Computed values

Hf0.5Zr0.5O2:N,F in the polar Pca21 orthorhombic phase, 3.12% N and 3.12% F anion-site substitution, zero external stress, single Hf16Zr16O60N2F2 SQS cell, concerted ferroelectric switching via tetragonal geometry by HSE06 on r²SCAN+rVV10 geometries → calculated bandgap (at the transition state) 5.49 eV
amorphous indium gallium zinc oxide with an atomic ratio of In:Ga:Zn = 4:1:1, O atom (bonded to 3 In; 3.10 Å from the defect) at an O vacancy holding one H (charge +1; as H on metal; the missing O was bonded to 4 In; nearest metals In at 2.1 Å, In at 2.3 Å, In at 2.5 Å, In at 2.6 Å and Ga at 3.3 Å) by LAK on r²SCAN geometries (remark: such values missed their lab check; a learned potential made the glass) → NQCC C_Q for ¹⁷O 5.57 MHz
galena (PbS) (space group Fm-3m, No. 225), B_{Pb}, μ_i = μ_i(pure element) for every species by r²SCAN+rVV10 with HSE06 band edges (remark: not checked against measurements) → formation energy with the Fermi level at midgap 1.49 eV, equilibrium charge state for a mid-gap Fermi level 1 e
SiO2(101) (α-cristobalite, 4.9 single silanols/nm²), band of the bend of OH bonded to Si (the lower in wavenumber of 2 such; 2 modes per cell) at the reacting site before the step O-Ru(C5H5)* + HCOOH → O-Ru(O2CH)* + CpH (earlier: RuCp2 binds at O-H and loses Cp as CpH), supercell cross-section 1.6 nm² by rev-vdW-DF2 (remark: such values missed their lab check in r2SCAN+rVV10) → intensity-weighted harmonic frequency ΣI_iω_i/ΣI_i 979 cm⁻¹